| Formula | Symmetry | Theory | Calculated bandgap energy [eV] |
|---|---|---|---|
| Po1 S2 | P-3m1 | HSE06 | 1.0 |